Calculated properties

Formula; Space group; Case; Theory; Computed largest gap near E_F [eV]; Computed gap between the highest occupied and lowest unoccupied levels [eV]
cubic Al₄ZnMgO₈; F4̄3m; neutral V_O (next to 3 Al and 1 Mg), 28-atom cell; WC; 2.206; 2.206
cubic Cd₄Te₃Se; P4̄3m; neutral Cdᵢ, 32-atom cell; vdW-DF-C09; 0.496; 0.000